Hf2ZrCN2 [I4/mmm]
functional: DFT-r2SCAN
density of electronic states g(E) within roughly 0.4 eV on either side of the Fermi level: 0.223 states/eV per atom

Zr3Ta3Al2C4 (zirconium tantalum aluminum carbide) [P-3m1], C-site N (N(C)) (site 2 of 2), N doping level: 8.33%
functional: DFT-PBEsol
density of electronic states g(E) within roughly 0.4 eV on either side of the Fermi level: 0.317 states/eV per atom

SrCuSb (strontium copper antimonide) [P6_3/mmc], Sb-site Ge (Ge(Sb)), 1-in-8 replacement
functional: RPBE
density of electronic states g(E) within roughly 0.4 eV on either side of the Fermi level: 0.141 states/eV per atom

ZrTaSi2 (zirconium tantalum silicide) [R-3m], neutral vacant Zr site (Va(Zr)), supercell of 28 atoms
functional: DFT-r2SCAN
density of electronic states g(E) within roughly 0.4 eV on either side of the Fermi level: 0.493 states/eV per atom

β-ZrSi [Cmcm], neutral N interstitial, 24-atom cell
functional: DFT (LDA)
density of electronic states g(E) within roughly 0.4 eV on either side of the Fermi level: 0.385 states/eV per atom

PdTeSe [P3m1], S substituting for Se, 1 in 9
functional: DFT-PBE
density of electronic states g(E) within roughly 0.4 eV on either side of the Fermi level: 0.431 states/eV per atom

NbW2MoSe8 (niobium tungsten molybdenum selenide) [P-6m2]
functional: r²SCAN+D3(BJ)
density of electronic states g(E) within roughly 0.4 eV on either side of the Fermi level: 0.225 states/eV per atom

RuWO5 (ruthenium tungsten oxide) [Amm2], O-site N (N(O)) (next to 2 W), doped with 5% nitrogen, biaxially strained by +0.75% in the ordered crystal's own (100) plane
functional: DFT-PBEsol
density of electronic states g(E) within roughly 0.4 eV on either side of the Fermi level: 0.270 states/eV per atom

Ge2SbGaTe5 [P3m1], neutral vacant Te site (Va(Te)) (next to 3 Ga), supercell of 36 atoms
functional: rev-vdW-DF2
density of electronic states g(E) within roughly 0.4 eV on either side of the Fermi level: 0.320 states/eV per atom

Ta3MoSe8 [P1], neutral Ta vacancy (site 3 of 3), 24-atom cell
functional: DFT (LDA)
density of electronic states g(E) within roughly 0.4 eV on either side of the Fermi level: 0.496 states/eV per atom

Li-Pt compound LiPt7 [Fm-3m], Pt-site Ni (Ni(Pt)) (next to 2 Li and 10 Pt), 1-in-28 replacement
functional: DFT-PBE
density of electronic states g(E) within roughly 0.4 eV on either side of the Fermi level: 1.048 states/eV per atom

C15 CaAl2 [Fd-3m], In substituting for Al, 1 in 16
functional: DFT (LDA)
density of electronic states g(E) within roughly 0.4 eV on either side of the Fermi level: 0.516 states/eV per atom

AlVN2H [P-6m2], +2% biaxial strain in the (0001) plane, indexed on the ordered cell
functional: DFT-PBEsol
density of electronic states g(E) within roughly 0.4 eV on either side of the Fermi level: 0.276 states/eV per atom
spin polarization near the Fermi level: -11.59 %
largest single-site spin moment (m_max): 0.732 Bohr magnetons

ordered In0.5GaAl0.5Se3 [R3]
functional: PBE+D3
remark: doubtful
density of electronic states g(E) within roughly 0.4 eV on either side of the Fermi level: 0.023 states/eV per atom

PtSTe [P3m1], neutral vacant Pt site (Va(Pt)), supercell of 27 atoms
functional: DFT-r2SCAN
density of electronic states g(E) within roughly 0.4 eV on either side of the Fermi level: 0.337 states/eV per atom

ordered W0.5Mo0.5N [P3m1], N-site P (P(N)) (next to 1 Mo and 3 W), 1-in-18 replacement
functional: r²SCAN+SOC
density of electronic states g(E) within roughly 0.4 eV on either side of the Fermi level: 0.611 states/eV per atom